Computed values

Calculations on the reaction O-SiCl3* + OH → O-SiCl2(OH)* + Cl (ligand's substitution by a radical; following O-H* + SiCl4 → O-SiCl3* + HCl; the grafted Si is bonded to one O of the surface) on OH-terminated α-cristobalite SiO2(101) with 4.9 OH nm⁻² as single silanols (in-plane supercell area of 1.63 nm²) with HSE06-D3(BJ)//r2SCAN+rVV10 yield a slab LUMO energy relative to vacuum after the reaction step (any gaseous product removed) of -1.48 eV.